DFT results

Compound  Space group  Method  Mean atomic volume [Å3/atom]
Ru₂IrNi  P-6m2, hexagonal  GGA-PBEsol  12.9
Ga2NAs  R3m  GGA-PBEsol  17.0